Simulation summary

RPBE at r²SCAN's lattice predicts that the Bi_Si–N_i pair in silicon (Si) (q = +2, point group Cs) has a mean N–Si distance over 2 neighbors of the defect N atom in a 64-site cell with one k-point of 1.732 Å. RPBE at r²SCAN's lattice predicts that the point defect N_O in α-quartz silicon dioxide (P3221, #154) (defect charge -1, C1 point symmetry) has an average distance between the defect N atom and 2 neighboring Si atoms of 1.627 Å. HSE06 at r²SCAN's lattice predicts that the F_O–N_O pair in sinoite (disilicon dinitride oxide) (q = 0, point group Cs) has an average distance between the defect N atom and 2 neighboring Si atoms of 1.612 Å and an average distance between the defect F atom and 2 neighboring Si atoms of 1.784 Å.